When (1,3-cyclohexadiene)(p-cymene)ruthenium adsorbed on a full inhibitor layer of (dimethylamino)trimethylsilane (bound by SiMe3(NMe2) + H* → SiC3H9* + C2H7N; 0.7 per nm²) on methylated amorphous SiO2 (a model of SiOCH), with 2.8 Si-CH3 and 1.4 OH per nm² (1.45 nm² cell) is calculated with transition-state theory on HSE06-D3(BJ)//r²SCAN+rVV10 (remark: not checked against measurements; one patch of a glass that a learned potential made; the slab may have a lower form; with estimated vibrations), the E_a(molecular desorption, 250 °C) in the Arrhenius rate law is 0.78 eV, the 150 °C rate constant for desorption as the intact molecule, as log10(k/s⁻¹) is 9.6, the 250 °C rate constant for desorption as the intact molecule, as log10(k/s⁻¹) is 11.4 and the 350 °C rate constant for desorption as the intact molecule, as log10(k/s⁻¹) is 12.6.

We ran transition-state theory on optB88-vdW//r²SCAN+rVV10 on MoO2Cl2 adsorbed on a full inhibitor layer of pyridine (bound by pyridine → pyridine*; 2.5 per nm²) on clean (0001) surface of ruthenium (1.57 nm² periodic slab model) (remark: not checked against measurements; the inhibitors move aside, over an unknown barrier; with estimated vibrations) and found that its E_a(molecular desorption, 400 °C) in the Arrhenius rate law is 1.81 eV, its 250 °C rate constant for desorption as the intact molecule, as log10(k/s⁻¹) is 0.0, its 400 °C rate constant for desorption as the intact molecule, as log10(k/s⁻¹) is 3.9 and its 550 °C rate constant for desorption as the intact molecule, as log10(k/s⁻¹) is 6.3.

We ran transition-state theory on r²SCAN+rVV10 on MoO2Cl2 adsorbed on a full inhibitor layer of acetylacetone (enol) (bound by Hacac + NH2* → C5H7O2* + NH3; 3.4 per nm²) on amorphous Si3N4 with 4.3 NH2 and 4.3 NH per nm² (1.16 nm² cell) (remark: not checked against measurements; one patch of a glass that a learned potential made; the slab has a lower form; with estimated vibrations) and found that its E_a(molecular desorption, 400 °C) in the Arrhenius rate law is 0.87 eV, its log10 of the prefactor of molecular desorption in s⁻¹ at 400 °C is 17.3, its 250 °C rate constant for desorption as the intact molecule, as log10(k/s⁻¹) is 8.9, its 400 °C rate constant for desorption as the intact molecule, as log10(k/s⁻¹) is 10.8 and its 550 °C rate constant for desorption as the intact molecule, as log10(k/s⁻¹) is 12.0.

We ran transition-state theory on HSE06-D3(BJ)//r²SCAN+rVV10 on aniline adsorbed on bare a-Al2O3 (1.11 nm² periodic slab model) (remark: not checked against measurements; one patch of a glass that a learned potential made) and found that its E_a(molecular desorption, 250 °C) in the Arrhenius rate law is 1.74 eV, its 150 °C rate constant for desorption as the intact molecule, as log10(k/s⁻¹) is -2.7, its 250 °C rate constant for desorption as the intact molecule, as log10(k/s⁻¹) is 1.3, its 350 °C rate constant for desorption as the intact molecule, as log10(k/s⁻¹) is 3.9 and its 450 °C rate constant for desorption as the intact molecule, as log10(k/s⁻¹) is 5.9.

When (diisopropylamino)silane adsorbed on bare Mo(110) (1.12 nm² cell) is calculated with transition-state theory on rev-vdW-DF2//r²SCAN+rVV10 (remark: this method missed its lab check on desorption), the E_a(molecular desorption, 250 °C) in the Arrhenius rate law is 2.90 eV, the 150 °C rate constant for desorption as the intact molecule, as log10(k/s⁻¹) is -16.0, the 250 °C rate constant for desorption as the intact molecule, as log10(k/s⁻¹) is -9.4, the 350 °C rate constant for desorption as the intact molecule, as log10(k/s⁻¹) is -4.9 and the 450 °C rate constant for desorption as the intact molecule, as log10(k/s⁻¹) is -1.7.

When MoCl5 adsorbed on a full inhibitor layer of 3-hexyne (bound by hexyne → C6H9* + ½ H2; 2.7 per nm²) on bare Cu(111) (1.48 nm² cell) is calculated with transition-state theory on rev-vdW-DF2//r²SCAN+rVV10 (remark: not checked against measurements; with estimated vibrations), the E_a(molecular desorption, 400 °C) in the Arrhenius rate law is 1.43 eV, the 250 °C rate constant for desorption as the intact molecule, as log10(k/s⁻¹) is 3.9, the 400 °C rate constant for desorption as the intact molecule, as log10(k/s⁻¹) is 7.0 and the 550 °C rate constant for desorption as the intact molecule, as log10(k/s⁻¹) is 8.9.

When tetrakis(dimethylamido)hafnium adsorbed on a full inhibitor layer of benzotriazole (bound by benzotriazole → C6H5N3*; 2.0 per nm²), less one molecule per cell, on clean (110) surface of tungsten (1.48 nm² periodic slab model) is calculated with transition-state theory on optB88-vdW//r²SCAN+rVV10 (remark: not checked against measurements; with estimated vibrations), the E_a(molecular desorption, 250 °C) in the Arrhenius rate law is 1.91 eV, the 150 °C rate constant for desorption as the intact molecule, as log10(k/s⁻¹) is 1.0, the 250 °C rate constant for desorption as the intact molecule, as log10(k/s⁻¹) is 5.3 and the 350 °C rate constant for desorption as the intact molecule, as log10(k/s⁻¹) is 8.2.

When tetrakis(dimethylamido)hafnium adsorbed on a full inhibitor layer of bis(dimethylamino)dimethylsilane (bound by SiMe2(NMe2)2 + H* → SiC4H12N* + C2H7N; 1.4 per nm²), less one molecule per cell, on Cu2O(100) with a bridging OH density of 5.6 nm⁻², as a model of the native oxide on Cu (1.43 nm² periodic slab model) is calculated with transition-state theory on r²SCAN+rVV10 (remark: not checked against measurements; with estimated vibrations), the E_a(molecular desorption, 250 °C) in the Arrhenius rate law is 1.44 eV, the log10 of the prefactor of molecular desorption in s⁻¹ at 250 °C is 22.3, the 150 °C rate constant for desorption as the intact molecule, as log10(k/s⁻¹) is 5.1, the 250 °C rate constant for desorption as the intact molecule, as log10(k/s⁻¹) is 8.4 and the 350 °C rate constant for desorption as the intact molecule, as log10(k/s⁻¹) is 10.6.

When HfCl4 adsorbed on a full inhibitor layer of ethanol (bound by EtOH + OH* → C2H5O* + H2O; 4.1 per nm²), less one molecule per cell, on a-TiO2 (4.1 OH/nm²) (1.46 nm² periodic slab model) is calculated with transition-state theory on HSE06-D3(BJ)//r²SCAN+rVV10 (remark: not checked against measurements; one patch of a glass that a learned potential made; with estimated vibrations), the E_a(molecular desorption, 250 °C) in the Arrhenius rate law is 2.13 eV, the 150 °C rate constant for desorption as the intact molecule, as log10(k/s⁻¹) is -7.6, the 250 °C rate constant for desorption as the intact molecule, as log10(k/s⁻¹) is -2.7 and the 350 °C rate constant for desorption as the intact molecule, as log10(k/s⁻¹) is 0.6.

We ran transition-state theory on ωB97M-V//r²SCAN+rVV10 on bis(ethylcyclopentadienyl)ruthenium adsorbed on a full inhibitor layer of (dimethylamino)trimethylsilane (bound by SiMe3(NMe2) + H* → SiC3H9* + C2H7N; 3.0 per nm²), less one molecule per cell, on hydroxylated (-111) surface of monoclinic ZrO2, with 4.5 bridging OH groups per nm² (1.33 nm² periodic slab model) (remark: not checked against measurements; with estimated vibrations) and found that its E_a(molecular desorption, 250 °C) in the Arrhenius rate law is 1.16 eV, its 150 °C rate constant for desorption as the intact molecule, as log10(k/s⁻¹) is 4.4, its 250 °C rate constant for desorption as the intact molecule, as log10(k/s⁻¹) is 7.1 and its 350 °C rate constant for desorption as the intact molecule, as log10(k/s⁻¹) is 8.8.

When aniline adsorbed on Si0.5Ge0.5(100), with OH on each dimer's Si and H on its Ge, on alternate sides of the row (1.22 nm² periodic slab model) is calculated with transition-state theory on HSE06-D3(BJ)//r²SCAN+rVV10 (remark: not checked against measurements; one random arrangement of the alloy), the E_a(molecular desorption, 250 °C) in the Arrhenius rate law is 0.72 eV, the 150 °C rate constant for desorption as the intact molecule, as log10(k/s⁻¹) is 9.0, the 250 °C rate constant for desorption as the intact molecule, as log10(k/s⁻¹) is 10.7, the 350 °C rate constant for desorption as the intact molecule, as log10(k/s⁻¹) is 11.7 and the 450 °C rate constant for desorption as the intact molecule, as log10(k/s⁻¹) is 12.5.

When (cyclopentadienyl)tris(dimethylamido)hafnium adsorbed on a full inhibitor layer of trichloro(propyl)silane (bound by Si(nPr)Cl3 + H* → SiC3H7Cl2* + HCl; 2.5 per nm²), less one molecule per cell, on amorphous HfO2 with 6.7 OH per nm² (1.19 nm² cell) is calculated with transition-state theory on optB88-vdW//r²SCAN+rVV10 (remark: not checked against measurements; one patch of a glass that a learned potential made; with estimated vibrations), the E_a(molecular desorption, 250 °C) in the Arrhenius rate law is 1.30 eV, the 150 °C rate constant for desorption as the intact molecule, as log10(k/s⁻¹) is 3.6, the 250 °C rate constant for desorption as the intact molecule, as log10(k/s⁻¹) is 6.6 and the 350 °C rate constant for desorption as the intact molecule, as log10(k/s⁻¹) is 8.6.